Calculated properties

rhombohedral ordered Ba₀.₇₅Sr₀.₂₅Mg₂ (R3m) was studied in r2SCAN, where its volume equals 33.5 A^3/atom.
Within HSE06, monoclinic Na₃Mn₂ThSe₆ (C2/m) is found to have a theoretical single-spin-channel band gap of 2.87 eV.
Within r2SCAN, MgCd2ZnSe4 (I-4) is found to have a r2SCAN-calculated gap in the absence of spin-orbit effects of 1.78 eV.
Within r2SCAN+rVV10, trigonal RbZnScCl₆ (P-31c) is found to have a closest Zn–Cl contact distance of 2.46 Å, a closest Sc–Cl contact distance of 2.49 Å and a closest Rb–Cl contact distance of 3.23 Å.
monoclinic La₆CS₅ (C2/m) was studied in r2SCAN, where its optical dielectric constant (real part, 633 nm) equals 0.90 and its dielectric loss factor ε″ at 633 nm wavelength equals 2.9.
monoclinic Sr₂Cu₂In₃ (C2/m) was studied in r2SCAN, where its bandwidth of hyperbolic dispersion equals 0.00 eV and its average imaginary part of the interband relative permittivity (800–2500 nm) equals 33.
Within r2SCAN, monoclinic Zr₂Ti₄Co₃C₃ (C2/c) is found to have an electron occupation of the 2p subshell per carbon atom of 3.3 and an occupied C 2p band centre relative to EF of -3.41 eV.
monoclinic Nd₂Br₃ (C2/m) was studied in r2SCAN+rVV10, where its electron density-of-states effective mass equals 2.2 mₑ, its NC (300 K) equals 8e+19 cm⁻³, its energy offset of the second conduction band from the first equals 0.14 eV, its hole effective mass mh* equals 3.1 mₑ, its hole DOS effective mass equals 4.1 mₑ and its valence-band effective DOS at 300 K equals 2.1e+20 cm⁻³.
orthorhombic Cs₂Mg₃GeAs₄ (C222) was studied in r2SCAN, where its r2SCAN-calculated gap in the absence of spin-orbit effects equals 1.05 eV.
Within r2SCAN+U, CuMoO4 (P-1) is found to have a closest Mo–O contact distance of 1.70 Å and a closest Cu–O contact distance of 1.91 Å.
Within r2SCAN, tetragonal MgFeRh₄Ga₂ (P4/mmm) is found to have an incompressibility of 195 GPa.
Within r2SCAN, tetragonal CaMnNiAs₂ (I-4m2) is found to have an optical dielectric constant (real part, 633 nm) of 1.9 and a dielectric loss factor ε″ at 633 nm wavelength of 12.
monoclinic CsThBS₄ (P2₁/m) was studied in HSE06, where its theoretical E_gap equals 3.29 eV.
Within r2SCAN+rVV10, orthorhombic Rb₅H₄Cl (Immm) is found to have an average Bader volume of Rb of 31.8 Å³, an average Bader volume of H of 22.6 Å³ and an average Bader volume of Cl of 37.4 Å³.
Within r2SCAN, monoclinic MgHfZr₂N₄ (P2/m) is found to have a Hf 5d partial density of states at the Fermi level per eV per Hf atom of 0.30, a Zr 4d partial density of states at the Fermi level per eV per Zr atom of 0.51 and a N 2p partial density of states at the Fermi level per eV per N atom of 0.097.
AuSi (Cmcm) was studied in r2SCAN, where its worst-axis resistivity scaling figure of merit ρ0 × λ equals 347 ×10⁻¹⁶ Ω m².
Within r2SCAN, orthorhombic Mg₆Sn₂Ge (Immm) is found to have a me* along a of 0.16 mₑ, an electron effective mass along [010] of 0.42 mₑ and an effective electron mass in the c direction of 0.50 mₑ.
triclinic C₁₄H₉ClN₄O₅S (P-1) was studied in r2SCAN+rVV10, where its Vzz(S) equals 19.8 ×10²¹ V/m², its S-site field-gradient asymmetry parameter equals 0.94, its S NQCC (absolute value) equals 33.3 MHz, its highest ν_NQR(S) equals 18.9 MHz, its Vzz(Cl) equals 37.6 ×10²¹ V/m² and its Cl-site field-gradient asymmetry parameter equals 0.19.
orthorhombic VOF (Pnma) was studied in r2SCAN+SOC, where its MAE density equals 0.12 MJ/m³, its MAE equals 0.023 meV per magnetic atom and its spin contribution to the magnetization equals 0.78 T.
Within r2SCAN, tetragonal La₂Cu₂Al (P4/mbm) is found to have a reflectance at 450 nm of 54 %, a reflectance at 550 nm of 53 %, a reflectance at 633 nm of 52 % and a reflectance at 650 nm of 53 %.
Within r2SCAN, orthorhombic SrCuV₂O₇ (Pnma) is found to have an electron effective mass along [010] of 4.0 mₑ and an effective electron mass in the c direction of 9.5 mₑ.
orthorhombic NbNi₂Pd (Pmmn) was studied in r2SCAN, where its second-order elastic constant C44 equals 82.0 GPa, its second-order elastic constant C55 equals 37.5 GPa and its second-order elastic constant C66 equals 47.8 GPa.
marcasite-type FeSe₂ was studied in r2SCAN shifted to the HSE06 gap, where its long-wavelength refractive index equals 3.79, its high-frequency dielectric constant equals 14.4, its refractive index n (λ = 589 nm) equals 4.83, its birefringence Δn at long wavelengths equals 0.461, its birefringence at a wavelength of 589 nm equals 0.892 and its optical absorption edge at 1 μm⁻¹ (direct transitions only) equals 2.20 eV.
Within r2SCAN+rVV10, monoclinic BiHgI (C2/m) is found to have an average Bader volume of Bi of 35.7 Å³, an average Bader volume of Hg of 29.1 Å³ and an average Bader volume of I of 42.6 Å³.